With derived from AMSET without the carriers' screening of phonons (r²SCAN's bands fitted to HSE06's, with spin-orbit coupling), and from the phonons' Boltzmann equation (r²SCAN), we obtain for trigonal Mg5CdO6 [P-3m1] (temperature: 900, bands: hse06, carriers: electrons, doping: 19) a peak figure of merit with electrons at 900 K for the lattice scaled from 300 K of 0.024.
Calculations on triclinic Sc4Al4O11 [P1] with derived from AMSET without the carriers' screening of phonons (r²SCAN's bands fitted to HSE06's, with spin-orbit coupling), and from the phonons' Boltzmann equation (r²SCAN) yield a peak figure of merit with electrons at 900 K for the lattice scaled from 300 K of 0.039.
With derived from AMSET without the carriers' screening of phonons (r²SCAN's bands fitted to HSE06's, with spin-orbit coupling), and from the phonons' Boltzmann equation (r²SCAN), we obtain for zircon-type LaVO4 a peak figure of merit with electrons at 900 K for the lattice scaled from 300 K of 0.067.
With derived from AMSET without the carriers' screening of phonons (r²SCAN's bands fitted to HSE06's, with spin-orbit coupling), and from the phonons' Boltzmann equation (r²SCAN), we obtain for tetragonal Ag2MgGeS4 [I-4] a peak figure of merit with electrons at 900 K for the lattice scaled from 300 K of 0.945.